CePu2O6 (P-3m1) was studied in r2SCAN, where its electron density of states mass equals 7.9 m_e, its effective density of conduction states at 300 K equals 5.5e+20 per cm³, its distance to the next conduction band of its spin equals 0.00 eV, its distance to the conduction bottom of the other spin equals 0.15 eV, its hole mass equals 3.2 m_e and its hole density of states mass equals 2.0 m_e.

Within r2SCAN, U2O2Te (I4/mmm) is found to have a magnetic moment of 1.20 μB per atom.

Pd12In3Ge (P4/mmm) was studied in r2SCAN, where its formation energy equals -0.44 eV per atom.

Within r2SCAN, CuNiSbS4 (Imma) is found to have a field gradient Vzz (Cu) of 0.78 ×10²¹ V/m², a field gradient's asymmetry (Cu) of 0.92, a quadrupole coupling size (Cu) of 4.17 MHz, a highest NQR line (Cu) of 2.36 MHz, a field gradient Vzz (Ni) of 2.28 ×10²¹ V/m² and a field gradient's asymmetry (Ni) of 0.16.

Li4InRh3O8 (R-3m) was studied in r2SCAN, where its electron effective mass equals 1.20 electron masses.

Rb3LiPu2S6 (C2/m) was studied in r²SCAN+rVV10, where its electron mass (along a) equals 6.0 m_e and its electron mass (along b) equals 37 m_e.

Y4MgMn3O12 (P-1) was studied in r²SCAN+U, where its magnetic moment equals 0.55 μB per atom.

Within HSE06, Li2BaP4 (Fddd) is found to have a calculated band gap of 0.37 eV.

CaIrAs (P213) was studied in r2SCAN, where its mean Bader charge (Ca) equals 1.44 e, its mean Bader charge (Ir) equals -1.08 e and its mean Bader charge (As) equals -0.36 e.

Ti5Pt6Zn (Immm) was studied in r2SCAN, where its electrons per atom (filled shells, Ti 3d) equals 2.9, its band centre from the Fermi level (filled shells, Ti 3d) equals -2.35 eV, its electrons per atom (filled shells, Pt 5d) equals 8.9, its band centre from the Fermi level (filled shells, Pt 5d) equals -4.24 eV, its electrons per atom (filled shells, Zn 3d) equals 10 and its band centre from the Fermi level (filled shells, Zn 3d) equals -7.61 eV.

NiCrAsO6 (P42nm) was studied in HSE06, where its calculated band gap equals 0.45 eV.

Within r²SCAN+rVV10, Rb4In2S5 (P-1) is found to have a gap slope with pressure of 19.4 meV/GPa, a calculated gap slope with log volume of -0.41 eV, a calculated least direct gap slope with log volume of -0.41 eV and a hydrostatic bulk modulus of 21.1 GPa.